Simulation summary

Task: estimate the ωB97M-V/SMD//B3LYP-D4 result for the fourth transition state in the aqueous cleavage of the Si-Si bond of Si(SiH3)F2-SiH3 (a cluster model of silicon) by water (helped by ethylenediamine) (3 further explicit waters, etchant at 1 mol/L, associative path; at this point: H transfer).
Answer: IAO charge on the central Si atom 1.60 e and IAO partial charge of the leaving silicon atom -0.04 e

Task: estimate the ωB97M-V/SMD//B3LYP-D4 result for the second intermediate in the aqueous cleavage of the Si-Si bond of SiF3-Si(SiH3)3 (a cluster model of silicon) by water (3 further explicit waters, in pure water, associative path; at this point: with the bond broken and a new group on the center).
Answer: IAO charge on the central Si atom 2.13 e, IAO partial charge of the leaving silicon atom -0.56 e and Si-O WBO (newly formed bond) 0.83

Q: What does ωB97M-V/SMD//B3LYP-D4 give for the fourth transition state in the aqueous cleavage of the Si-Si bond of Si(OH)3-SiH3 (a cluster model of silicon) by water (helped by ethylenediamine) (3 further explicit waters, etchant at 1 mol/L, associative path; at this point: H transfer)?
A: The IAO charge on the central Si atom is 1.86 e and the IAO partial charge of the leaving silicon atom is -0.01 e.

Task: estimate the ωB97M-V/SMD//B3LYP-D4 result for the second intermediate in the aqueous cleavage of the Si-Si bond of SiH2(OH)-SiH2OH (a cluster model of silicon) by OH⁻ (3 further explicit waters, etchant at 1 mol/L, associative path; at this point: with the bond broken and a new group on the center).
Answer: IAO charge on the central Si atom 1.36 e and IAO partial charge of the leaving silicon atom 0.21 e

Q: What does ωB97M-V/SMD//B3LYP-D4 give for the fourth transition state in the aqueous cleavage of the Si-Ge bond of SiH2(GeH3)-GeH3 (a cluster model of SiGe) by HF2⁻ (3 further explicit waters, etchant at 1 mol/L, associative path; at this point: 2 H transfers)?
A: The IAO charge on the central Si atom is 1.01 e and the IAO partial charge of the leaving germanium atom is -0.29 e.

Q: What does ωB97M-V/SMD//B3LYP-D4 give for the third transition state in the aqueous cleavage of the Si-Si bond of Si(OH)3-SiH3 (a cluster model of silicon) by NH2O⁻ (3 further explicit waters, etchant at 1 mol/L, associative path; at this point: H transfer)?
A: The IAO charge on the central Si atom is 1.92 e and the IAO partial charge of the leaving silicon atom is -0.09 e.

Task: estimate the ωB97M-V/SMD//B3LYP-D4 result for the second reaction intermediate of Si-Ge bond breaking in the wet etching of SiGe by aqueous OH⁻ (cluster model Si(GeH3)(OH)2-GeH3) (3 further explicit waters, etchant at 1 mol/L, associative path; at this point: with the bond broken and a new group on the center).
Answer: IAO charge on the central Si atom 1.59 e and IAO partial charge of the leaving germanium atom -0.38 e

Task: estimate the ωB97M-V/SMD//B3LYP-D4 result for the second intermediate in the aqueous cleavage of the Si-Si bond of SiH2(OH)-SiF3 (a cluster model of silicon) by HF2⁻ (3 further explicit waters, etchant at 1 mol/L, associative path; at this point: with the bond broken and a new group on the center).
Answer: IAO charge on the central Si atom 1.45 e, IAO partial charge of the leaving silicon atom 0.96 e and Si-F WBO (newly formed bond) 0.60

Q: What does ωB97M-V/SMD//B3LYP-D4 give for the fourth transition state in the aqueous cleavage of the Si-N bond of Si(NH2)2F-NHSiH3 (a cluster model of silicon nitride) by acid hydrolysis with H3O⁺ (4 further explicit waters, etchant at 1 mol/L, associative path; at this point: Si-N breaks)?
A: The IAO charge on the central Si atom is 1.94 e and the IAO partial charge of the leaving nitrogen atom is -1.03 e.

Q: What does ωB97M-V/SMD//B3LYP-D4 give for the second transition state in the aqueous cleavage of the Si-Si bond of SiH(SiH3)2-SiH3 (a cluster model of silicon) by F⁻ with NH4⁺ (3 further explicit waters, etchant at 1 mol/L, its parts already together, associative path; at this point: Si-O forms and Si-Si breaks)?
A: The IAO charge on the central Si atom is 0.68 e, the IAO partial charge of the leaving silicon atom is -0.27 e and the Wiberg bond index of the forming Si–O bond is 0.04.

Task: estimate the ωB97M-V/SMD//B3LYP-D4 result for the third transition state (TS3) on the pathway in which OH⁻ attacks SiH3-SnH3 (a cluster representing SiGeSn) in water and cleaves its Si–Sn bond (3 further explicit waters, etchant at 1 mol/L, associative path; at this point: H transfer).
Answer: IAO charge on the central Si atom 1.01 e and IAO partial charge of the leaving tin atom 0.23 e

Task: estimate the ωB97M-V/SMD//B3LYP-D4 result for the second intermediate in the aqueous cleavage of the Si-Ge bond of SiH2F-GeH3 (a cluster model of SiGe) by water (3 further explicit waters, in pure water, associative path; at this point: with the bond broken and a new group on the center).
Answer: IAO charge on the central Si atom 1.44 e, IAO partial charge of the leaving germanium atom -0.32 e and Si-O WBO (newly formed bond) 0.79

Task: estimate the ωB97M-V/SMD//B3LYP-D4 result for the reaction intermediate for Si–Sn bond cleavage by F⁻ in SiH2(OH)-SnH3 (SiGeSn cluster model) in aqueous solution (3 further explicit waters, etchant at 1 mol/L, direct path with no adduct; at this point: with the bond broken and a new group on the center).
Answer: IAO charge on the central Si atom 1.43 e, IAO partial charge of the leaving tin atom -0.15 e and Si-F WBO (newly formed bond) 0.59

Task: estimate the ωB97M-V/SMD//B3LYP-D4 result for the second intermediate in the aqueous cleavage of the Si-Si bond of SiH2(SiH3)-SiH3 (a cluster model of silicon) by water (helped by NH3) (3 further explicit waters, etchant at 1 mol/L, associative path; at this point: with the bond broken and a new group on the center).
Answer: IAO charge on the central Si atom 0.84 e, IAO partial charge of the leaving silicon atom -0.19 e and Si-O WBO (newly formed bond) 0.74

Task: estimate the ωB97M-V/SMD//B3LYP-D4 result for the second intermediate in the aqueous cleavage of the Si-Si bond of SiH2(OH)-SiH2CH3 (a cluster model of carbon-doped silicon) by F⁻ (3 further explicit waters, etchant at 1 mol/L, associative path; at this point: with the bond broken and a new group on the center).
Answer: IAO charge on the central Si atom 1.44 e, IAO partial charge of the leaving silicon atom -0.01 e and Si-F WBO (newly formed bond) 0.60

Task: estimate the ωB97M-V/SMD//B3LYP-D4 result for the third transition state in the aqueous cleavage of the Si-H bond of Si(GeH3)(SiH3)(OH)-H (a cluster model of SiGe) by F⁻ (3 further explicit waters, etchant at 1 mol/L, associative path; at this point: 2 H transfers).
Answer: IAO charge on the central Si atom 1.15 e and IAO partial charge of the leaving hydrogen atom -0.48 e

Task: estimate the ωB97M-V/SMD//B3LYP-D4 result for the second intermediate in the aqueous cleavage of the Si-Si bond of SiF-Si under the dimer of a nine-atom cage cut from Si(100) and capped with H (a cluster model of silicon) by OH⁻ (3 further explicit waters, etchant at 1 mol/L, associative path; at this point: with the bond broken and a new group on the center).
Answer: IAO charge on the central Si atom 1.15 e, IAO partial charge of the leaving silicon atom -0.34 e and Si-O WBO (newly formed bond) 0.81

Task: estimate the ωB97M-V/SMD//B3LYP-D4 result for the third intermediate in the aqueous cleavage of the Si-Si bond of Si(OH)3-SiH3 (a cluster model of silicon) by HF2⁻ with NH4⁺ (3 further explicit waters, etchant at 1 mol/L, its parts already together, associative path; at this point: with the bond broken and a new group on the center).
Answer: IAO charge on the central Si atom 1.96 e and IAO partial charge of the leaving silicon atom -0.26 e